DFT results

Within the study of a defect in HSE06 (with r2SCAN+rVV10's lattice and size correction), the Si_Al defect in Al₄GeSb₂Te in I-42m is found to have an E_C − E_D for Si (HSE06) of 0.38 eV, a HSE06 defect acceptor level above the VBM of 1.24 eV and a depth of the deepest CTL from the closest band edge (HSE06 hybrid functional) of 0.38 eV.